When holes in B1 GaN is calculated with HSE06 + SOC, the Seebeck coefficient at 300 K (doping 1e+18 per cm³) is 714 μV/K, the Seebeck coefficient at 300 K (doping 1e+19 per cm³) is 516 μV/K, the Seebeck coefficient at 300 K (doping 1e+20 per cm³) is 320 μV/K and the Seebeck coefficient at 300 K (doping 1e+21 per cm³) is 142 μV/K.
We ran HSE06 + SOC on electrons in HfO₆SbY (space group P-31c, No. 163) and found that its Seebeck coefficient at 300 K (doping 1e+18 per cm³) is -423 μV/K, its Seebeck coefficient at 300 K (doping 1e+19 per cm³) is -231 μV/K, its Seebeck coefficient at 300 K (doping 1e+20 per cm³) is -82 μV/K and its Seebeck coefficient at 300 K (doping 1e+21 per cm³) is -72 μV/K.
We ran r²SCAN + SOC on holes in As₂BaCaO₇ (space group P-1, No. 2) (remark: The holes are so heavy that they may hop rather than move in bands, which the calculation assumes) and found that its Seebeck coefficient at 300 K (doping 1e+18 per cm³) is 748 μV/K, its Seebeck coefficient at 300 K (doping 1e+19 per cm³) is 550 μV/K, its Seebeck coefficient at 300 K (doping 1e+20 per cm³) is 352 μV/K and its Seebeck coefficient at 300 K (doping 1e+21 per cm³) is 158 μV/K.
We ran HSE06 + SOC on holes in Cs₃F₇Si (space group P4/mbm, No. 127) and found that its Seebeck coefficient at 300 K (doping 1e+18 per cm³) is 794 μV/K, its Seebeck coefficient at 300 K (doping 1e+19 per cm³) is 595 μV/K, its Seebeck coefficient at 300 K (doping 1e+20 per cm³) is 397 μV/K and its Seebeck coefficient at 300 K (doping 1e+21 per cm³) is 194 μV/K.
We ran HSE06 + SOC on electrons in ordered Hf₀.₈₇₅Ti₀.₁₂₅O₂ (space group P1, No. 1) (remark: The electrons are so heavy that they may hop rather than move in bands, which the calculation assumes) and found that its Seebeck coefficient at 300 K (doping 1e+18 per cm³) is -780 μV/K, its Seebeck coefficient at 300 K (doping 1e+19 per cm³) is -582 μV/K, its Seebeck coefficient at 300 K (doping 1e+20 per cm³) is -383 μV/K and its Seebeck coefficient at 300 K (doping 1e+21 per cm³) is -184 μV/K.
When holes in LaN₄Sr₂Ta (space group Pmn2₁, No. 31) is calculated with HSE06 + SOC, the Seebeck coefficient at 300 K (doping 1e+18 per cm³) is 626 μV/K, the Seebeck coefficient at 300 K (doping 1e+19 per cm³) is 428 μV/K, the Seebeck coefficient at 300 K (doping 1e+20 per cm³) is 232 μV/K and the Seebeck coefficient at 300 K (doping 1e+21 per cm³) is 64 μV/K.
We ran r²SCAN + SOC on electrons in FKO₂Se (space group P2₁/m, No. 11) and found that its Seebeck coefficient at 300 K (doping 1e+18 per cm³) is -655 μV/K, its Seebeck coefficient at 300 K (doping 1e+19 per cm³) is -456 μV/K, its Seebeck coefficient at 300 K (doping 1e+20 per cm³) is -261 μV/K and its Seebeck coefficient at 300 K (doping 1e+21 per cm³) is -100 μV/K.
When electrons in LiNbO3-type MgTiO3 (space group R3c) is calculated with HSE06 + SOC, the Seebeck coefficient at 300 K (doping 1e+18 per cm³) is -767 μV/K, the Seebeck coefficient at 300 K (doping 1e+19 per cm³) is -569 μV/K, the Seebeck coefficient at 300 K (doping 1e+20 per cm³) is -372 μV/K and the Seebeck coefficient at 300 K (doping 1e+21 per cm³) is -182 μV/K.
When holes in Cr₂O₈Zr (space group P-3m1, No. 164) is calculated with r²SCAN + SOC, the Seebeck coefficient at 300 K (doping 1e+18 per cm³) is 784 μV/K, the Seebeck coefficient at 300 K (doping 1e+19 per cm³) is 586 μV/K, the Seebeck coefficient at 300 K (doping 1e+20 per cm³) is 388 μV/K and the Seebeck coefficient at 300 K (doping 1e+21 per cm³) is 195 μV/K.
We ran HSE06 + SOC on electrons in O₆Rh₂Te (space group P4₂/mnm, No. 136) and found that its Seebeck coefficient at 300 K (doping 1e+18 per cm³) is -589 μV/K, its Seebeck coefficient at 300 K (doping 1e+19 per cm³) is -392 μV/K, its Seebeck coefficient at 300 K (doping 1e+20 per cm³) is -201 μV/K and its Seebeck coefficient at 300 K (doping 1e+21 per cm³) is -54 μV/K.
We ran r²SCAN + SOC on holes in Li2BeSiO4 (space group Pc) and found that its Seebeck coefficient at 300 K (doping 1e+18 per cm³) is 678 μV/K, its Seebeck coefficient at 300 K (doping 1e+19 per cm³) is 480 μV/K, its Seebeck coefficient at 300 K (doping 1e+20 per cm³) is 288 μV/K and its Seebeck coefficient at 300 K (doping 1e+21 per cm³) is 138 μV/K.
We ran r²SCAN + SOC on electrons in Al₁₄Mg₃O₂₄ (space group Cm, No. 8) and found that its Seebeck coefficient at 300 K (doping 1e+18 per cm³) is -376 μV/K, its Seebeck coefficient at 300 K (doping 1e+19 per cm³) is -188 μV/K and its Seebeck coefficient at 300 K (doping 1e+20 per cm³) is -56 μV/K.
When holes in CaH₄MgNi (space group P2₁3, No. 198) is calculated with r²SCAN + SOC, the Seebeck coefficient at 300 K (doping 1e+18 per cm³) is 751 μV/K, the Seebeck coefficient at 300 K (doping 1e+19 per cm³) is 553 μV/K, the Seebeck coefficient at 300 K (doping 1e+20 per cm³) is 355 μV/K and the Seebeck coefficient at 300 K (doping 1e+21 per cm³) is 160 μV/K.
When electrons in CuInO₃SSr₂ (space group P4/nmm, No. 129) is calculated with HSE06 + SOC, the Seebeck coefficient at 300 K (doping 1e+18 per cm³) is -327 μV/K, the Seebeck coefficient at 300 K (doping 1e+19 per cm³) is -147 μV/K and the Seebeck coefficient at 300 K (doping 1e+20 per cm³) is -39 μV/K.
When holes in BaFNSr (space group R3m, No. 160) is calculated with r²SCAN + SOC (remark: The holes are so heavy that they may hop rather than move in bands, which the calculation assumes), the Seebeck coefficient at 300 K (doping 1e+18 per cm³) is 852 μV/K, the Seebeck coefficient at 300 K (doping 1e+19 per cm³) is 653 μV/K, the Seebeck coefficient at 300 K (doping 1e+20 per cm³) is 455 μV/K and the Seebeck coefficient at 300 K (doping 1e+21 per cm³) is 257 μV/K.
We ran r²SCAN + SOC on electrons in BLaO₆W (space group P2₁, No. 4) and found that its Seebeck coefficient at 300 K (doping 1e+18 per cm³) is -703 μV/K, its Seebeck coefficient at 300 K (doping 1e+19 per cm³) is -505 μV/K, its Seebeck coefficient at 300 K (doping 1e+20 per cm³) is -307 μV/K and its Seebeck coefficient at 300 K (doping 1e+21 per cm³) is -109 μV/K.
When holes in CuInMgTe₃ (space group Cm, No. 8) is calculated with HSE06 + SOC, the Seebeck coefficient at 300 K (doping 1e+18 per cm³) is 418 μV/K, the Seebeck coefficient at 300 K (doping 1e+19 per cm³) is 234 μV/K, the Seebeck coefficient at 300 K (doping 1e+20 per cm³) is 110 μV/K and the Seebeck coefficient at 300 K (doping 1e+21 per cm³) is 34 μV/K.
When holes in F₁₂SrV₂ (space group P-4m2, No. 115) is calculated with r²SCAN + SOC (remark: The holes are so heavy that they may hop rather than move in bands, which the calculation assumes), the Seebeck coefficient at 300 K (doping 1e+18 per cm³) is 786 μV/K, the Seebeck coefficient at 300 K (doping 1e+19 per cm³) is 588 μV/K, the Seebeck coefficient at 300 K (doping 1e+20 per cm³) is 390 μV/K and the Seebeck coefficient at 300 K (doping 1e+21 per cm³) is 194 μV/K.
When electrons in Ga₇Se₁₀ (space group R32, No. 155) is calculated with HSE06, the Seebeck coefficient at 300 K (doping 1e+18 per cm³) is -378 μV/K, the Seebeck coefficient at 300 K (doping 1e+19 per cm³) is -222 μV/K, the Seebeck coefficient at 300 K (doping 1e+20 per cm³) is -163 μV/K and the Seebeck coefficient at 300 K (doping 1e+21 per cm³) is -49 μV/K.
When electrons in AgO₈W₂Y (space group C2/m, No. 12) is calculated with r²SCAN + SOC, the Seebeck coefficient at 300 K (doping 1e+18 per cm³) is -716 μV/K, the Seebeck coefficient at 300 K (doping 1e+19 per cm³) is -517 μV/K, the Seebeck coefficient at 300 K (doping 1e+20 per cm³) is -320 μV/K and the Seebeck coefficient at 300 K (doping 1e+21 per cm³) is -124 μV/K.
We ran r²SCAN + SOC on holes in HfS₄Sr₂ (space group Pbam, No. 55) and found that its Seebeck coefficient at 300 K (doping 1e+18 per cm³) is 467 μV/K, its Seebeck coefficient at 300 K (doping 1e+19 per cm³) is 275 μV/K, its Seebeck coefficient at 300 K (doping 1e+20 per cm³) is 119 μV/K and its Seebeck coefficient at 300 K (doping 1e+21 per cm³) is 41 μV/K.
When holes in DySI (space group Pmmn) is calculated with r²SCAN + SOC, the Seebeck coefficient at 300 K (doping 1e+18 per cm³) is 556 μV/K, the Seebeck coefficient at 300 K (doping 1e+19 per cm³) is 363 μV/K, the Seebeck coefficient at 300 K (doping 1e+20 per cm³) is 191 μV/K and the Seebeck coefficient at 300 K (doping 1e+21 per cm³) is 55 μV/K.
When holes in Ge₂W (space group I4/mmm, No. 139) is calculated with HSE06 + SOC, the Seebeck coefficient at 300 K (doping 1e+18 per cm³) is -6 μV/K, the Seebeck coefficient at 300 K (doping 1e+19 per cm³) is -6 μV/K, the Seebeck coefficient at 300 K (doping 1e+20 per cm³) is -5 μV/K and the Seebeck coefficient at 300 K (doping 1e+21 per cm³) is 10 μV/K.
We ran r²SCAN + SOC on holes in AsCaFMgO₄ (space group C2/c, No. 15) (remark: The holes are so heavy that they may hop rather than move in bands, which the calculation assumes) and found that its Seebeck coefficient at 300 K (doping 1e+18 per cm³) is 740 μV/K, its Seebeck coefficient at 300 K (doping 1e+19 per cm³) is 543 μV/K, its Seebeck coefficient at 300 K (doping 1e+20 per cm³) is 349 μV/K and its Seebeck coefficient at 300 K (doping 1e+21 per cm³) is 184 μV/K.
When holes in Bi₂Ca₂Mg (space group Cmc2₁, No. 36) is calculated with r²SCAN + SOC (remark: The undoped crystal's own electrons and holes change the coefficient by 10 μV/K or more up to 10¹⁸ per cm³ at 300 K, up to 10¹⁹ at 600 K and up to 10¹⁹ at 900 K, and the second set's often at heavier doping and lower temperature too. Those values, of which some even have their sign reversed, hang on the gap, and on giving electrons and holes the same relaxation time. r2SCAN usually makes a gap too narrow. HSE06 gives these bands a gap of 0.20 eV), the Seebeck coefficient at 300 K (doping 1e+18 per cm³) is 252 μV/K, the Seebeck coefficient at 300 K (doping 1e+19 per cm³) is 116 μV/K and the Seebeck coefficient at 300 K (doping 1e+20 per cm³) is 49 μV/K.
When holes in beta-BiKS₂ is calculated with r²SCAN + SOC (remark: The undoped crystal's own electrons and holes change the coefficient by 10 μV/K or more up to 10¹⁸ per cm³ at 900 K, and the second set's often at heavier doping and lower temperature too. Those values hang on the gap, and on giving electrons and holes the same relaxation time. r2SCAN usually makes a gap too narrow. HSE06 gives these bands a gap of 1.54 eV), the Seebeck coefficient at 300 K (doping 1e+18 per cm³) is 795 μV/K, the Seebeck coefficient at 300 K (doping 1e+19 per cm³) is 597 μV/K, the Seebeck coefficient at 300 K (doping 1e+20 per cm³) is 399 μV/K and the Seebeck coefficient at 300 K (doping 1e+21 per cm³) is 202 μV/K.
When holes in (NH₄)₂SrFe(CN)₆ (space group P2₁/c, No. 14) is calculated with r²SCAN + SOC (remark: The holes are so heavy that they may hop rather than move in bands, which the calculation assumes), the Seebeck coefficient at 300 K (doping 1e+18 per cm³) is 769 μV/K, the Seebeck coefficient at 300 K (doping 1e+19 per cm³) is 571 μV/K, the Seebeck coefficient at 300 K (doping 1e+20 per cm³) is 372 μV/K and the Seebeck coefficient at 300 K (doping 1e+21 per cm³) is 172 μV/K.
We ran HSE06 + SOC on holes in B₂O₆Sr₃ (space group R-3c, No. 167) and found that its Seebeck coefficient at 300 K (doping 1e+18 per cm³) is 706 μV/K, its Seebeck coefficient at 300 K (doping 1e+19 per cm³) is 508 μV/K, its Seebeck coefficient at 300 K (doping 1e+20 per cm³) is 312 μV/K and its Seebeck coefficient at 300 K (doping 1e+21 per cm³) is 130 μV/K.
We ran r²SCAN + SOC on holes in AgOPTh (space group P4/nmm, No. 129) (remark: The undoped crystal's own electrons and holes change the coefficient by 10 μV/K or more up to 10¹⁸ per cm³ at 300 K, up to 10¹⁹ at 600 K and up to 10¹⁹ at 900 K, and the second set's often at heavier doping and lower temperature too. Those values hang on the gap, and on giving electrons and holes the same relaxation time. r2SCAN usually makes a gap too narrow. HSE06 gives these bands a gap of 0.30 eV) and found that its Seebeck coefficient at 300 K (doping 1e+18 per cm³) is 155 μV/K, its Seebeck coefficient at 300 K (doping 1e+19 per cm³) is 142 μV/K and its Seebeck coefficient at 300 K (doping 1e+20 per cm³) is 64 μV/K.
We ran r²SCAN + SOC on holes in F₅InSr (space group C2/c, No. 15) (remark: The holes are so heavy that they may hop rather than move in bands, which the calculation assumes) and found that its Seebeck coefficient at 300 K (doping 1e+18 per cm³) is 810 μV/K, its Seebeck coefficient at 300 K (doping 1e+19 per cm³) is 612 μV/K, its Seebeck coefficient at 300 K (doping 1e+20 per cm³) is 414 μV/K and its Seebeck coefficient at 300 K (doping 1e+21 per cm³) is 224 μV/K.
When electrons in AlFO₄Sr₃ (space group I4/mcm, No. 140) is calculated with HSE06 + SOC, the Seebeck coefficient at 300 K (doping 1e+18 per cm³) is -376 μV/K, the Seebeck coefficient at 300 K (doping 1e+19 per cm³) is -188 μV/K and the Seebeck coefficient at 300 K (doping 1e+20 per cm³) is -56 μV/K.
We ran r²SCAN + SOC on electrons in Y3AuO6 (space group P-1) and found that its Seebeck coefficient at 300 K (doping 1e+18 per cm³) is -634 μV/K, its Seebeck coefficient at 300 K (doping 1e+19 per cm³) is -437 μV/K, its Seebeck coefficient at 300 K (doping 1e+20 per cm³) is -244 μV/K and its Seebeck coefficient at 300 K (doping 1e+21 per cm³) is -79 μV/K.